Computed values

1. Hf5BN4 (space group I4/m), dilute Sc solute: r2SCAN heat of solution of Sc -1.02 eV, heat of solution of Sc at saturation 0.26 eV, change of volume by one atom of Sc -0.6 Å³
2. CsCl-type ruthenium monosilicide (space group Pm-3m), isolated Sc impurity: r2SCAN heat of solution of Sc -2.40 eV, heat of solution of Sc at saturation -0.05 eV, change of volume by one atom of Sc 5.4 Å³
3. MgHf5N6 (space group C2/m), isolated Sc impurity: r2SCAN heat of solution of Sc -2.98 eV, heat of solution of Sc at saturation -0.13 eV, change of volume by one atom of Sc 1.8 Å³